First-principles data

HSE06 gives SrTiO3 (space group Imma) a strong-absorption edge at α = 10 × 10⁴ cm⁻¹ of 4.008 eV, a reflectance R at λ = 589 nm of 15.65 %, a refractive index at a wavelength of 589 nm of 2.309, an extinction coefficient at 589 nm of 0.000, a refractive index at a wavelength of 193 nm of 1.951 and an extinction coefficient at 193 nm of 1.447. When SrTiO3 (cubic, Pm-3m) is measured, the refractive index is 2.41 (298 K).

LC-ωPBE gives Sr2CdPBi (space group Cmc2_1) (fixed Ca2CdPBi cell) a strong-absorption edge at α = 10 × 10⁴ cm⁻¹ of 5.912 eV, a reflectance R at λ = 589 nm of 18.52 %, a refractive index at a wavelength of 589 nm of 2.511, an extinction coefficient at 589 nm of 0.000, a refractive index at a wavelength of 193 nm of 3.804 and an extinction coefficient at 193 nm of 0.359.